crystal, symmetry, system, method, remark, result
trigonal Zn6SSe5, "P3m1, No. 156", -, Stillinger-Weber (force field), -, modulus of rigidity (Hill average) 29.32 GPa; VRH Young's modulus 77.04 GPa; C11 106.2 GPa; C12 49.97 GPa; C13 47.64 GPa; C33 117.8 GPa
GeSb2SeTe3, -, "sheet, +0.5% biaxial strain in its plane", DFT (PBEsol), doubtful, ionization potential (IP) 4.77 eV